First-principles data

Ga2Sc2YN5 [R-3m, no. 166], neutral hydrogen interstitial defect (H_i), 30-site supercell; PBEsol; greatest distance moved by any host atom: 0.277 Å
In5Mg [P-62m, no. 189], neutral boron interstitial defect (B_i), 36-site supercell; PBE; greatest distance moved by any host atom: 0.120 Å
C15b Cu5Zr, neutral boron interstitial defect (B_i), 24-site supercell; PBEsol; greatest distance moved by any host atom: 0.504 Å
Al2ZrHf5N2 [Cm, no. 8], neutral hafnium vacancy (VHf) (site 2 of 5), 30-site supercell; PBEsol; greatest distance moved by any host atom: 0.163 Å
Ni2B [I4/mcm], neutral H interstitial, 24-atom cell; PBE; greatest distance moved by any host atom: 0.042 Å
AgMo2KC2 [P-6m2, no. 187], neutral silver interstitial (Ag_i), 24-site supercell; PBEsol; greatest distance moved by any host atom: 0.928 Å
Sn2Si3C2Ge3 [Cm, no. 8], neutral tin vacancy (VSn) (4-fold site), 30-site supercell; LDA; greatest distance moved by any host atom: 0.606 Å
CdBeSeS [Pmm2, no. 25], neutral fluorine interstitial defect (F_i), 32-site supercell; PBEsol; greatest distance moved by any host atom: 1.588 Å
wurtzite gallium phosphide, neutral hydrogen interstitial defect (H_i), 36-site supercell; PBEsol; greatest distance moved by any host atom: 0.481 Å
zinc-blende ZnTe, neutral tellurium interstitial (Te_i), 32-site supercell; PBE; greatest distance moved by any host atom: 1.388 Å
Cu2CaO3 [Pmmn, no. 59], neutral oxygen vacancy (VO) (4-fold site), 24-site supercell; PBE; greatest distance moved by any host atom: 0.297 Å
GeSi3 [C2, no. 5], neutral fluorine interstitial defect (F_i), 24-site supercell; PBEsol; greatest distance moved by any host atom: 0.485 Å